## monoclinic NaAgF3 (space group P21/c)
r2SCAN shifted to the HSE06 gap results
refractive index at 589 nm (nearly perpendicular to the ab plane): 1.68
refractive index at 589 nm (at 7° from a): 2.29
refractive index at 589 nm (along b): 2.32

## monoclinic La3IrNSe (space group P21/m)
r2SCAN+rVV10 results
permittivity at 633 nm (ε1): 9.3
permittivity at 633 nm (ε2): 5.3

## TiPd3Au4 (space group Immm)
r²SCAN results
unscreened plasma energy of free electrons: 4.16 eV
least unscreened plasma energy over polarisations: 2.98 eV
lowest plasmon: 23.01 eV
plasmonic quality −ε1/ε2 at 633 nm: 0.28
sunlight absorbed by an opaque piece: 35 %
daylight through a 10 nm film: 14 %

## γ-Nb4N3 (space group I4/mmm)
r²SCAN results
width of hyperbolic range: 0.00 eV
mean interband ε2 from 800 to 2500 nm: 32